Crystal	Space group	System	Functional	Remark	Surface energy σ [J/m^2]
La₂Fe₂Te₅	Cmc2₁	(041) slab	r2SCAN	may be polar	0.44